Nb₆AlBi (P4/mmm); GGA-PBEsol; energy above competing phases 61 meV/atom; states at Fermi level 0.87 per eV per atom
calcium metagermanate perovskite (Pnma, no. 62); r2SCANh; theoretical band gap 3.83 eV
Zr<sub>3</sub>MoSi<sub>4</sub>O<sub>16</sub> (Pmm2, no. 25); r²SCAN; largest atomic moment 1.20 μB; magnetisation 0.00 T; lead of parallel spins over the best other order -1 meV per magnetic atom
BiPaO<sub>4</sub> (I4<sub>1</sub>/amd, no. 141); r²SCAN; density 10.20 g/cm³; energy above competing phases 17 meV/atom; cohesive energy 6.13 eV/atom
NbO2 (P21/c), (011) surface; r²SCAN; surface energy 1.12 J/m²
pyrite-type MgSe<sub>2</sub>; r²SCAN; net moment 0.00 μB per atom
RbWO<sub>3</sub>(310) (Pm-3m, no. 221); r²SCAN; surface energy 0.92 J/m²
ZnGaS<sub>2</sub>Cl (P-3m1, no. 164); r2SCAN+rVV10; volume 22.2 Å³ per atom
Sr<sub>12</sub>GeAs<sub>3</sub>N<sub>4</sub> (P2<sub>1</sub>/m, no. 11); r²SCAN; shear modulus 31 GPa; Young's modulus 77 GPa
Rb<sub>2</sub>Mg<sub>5</sub>B<sub>4</sub>N<sub>8</sub> (C2/c, no. 15); r²SCAN; shear modulus 15 GPa; Young's modulus 42 GPa
Ag<sub>2</sub>CdO(CO<sub>3</sub>) (Pmma, no. 51), (111) surface; r2SCAN+rVV10 (remark: perhaps lowered by a distortion); surface energy 0.66 J/m²
Er6Pd2Si (P-62m); BEEF-vdW; volume 24.6 Å³ per atom
2H-zinc sulfide; an optimally tuned hybrid with spin-orbit coupling; theoretical band gap 4.07 eV [observed: band gap = 3.91 eV (2H, 2 K, gap at Gamma)]
TiNbNi<sub>6</sub> (Pmm2, no. 25); r²SCAN; shear modulus 85 GPa; Young's modulus 225 GPa
Mg<sub>2</sub>ZnN<sub>2</sub> (P6<sub>3</sub>/mmc, no. 194); r²SCAN; shear modulus 44 GPa; Young's modulus 115 GPa
Cs<sub>2</sub>NaAlAs<sub>2</sub> (Ibam, no. 72); r2SCAN+rVV10; net moment 0.00 μB per atom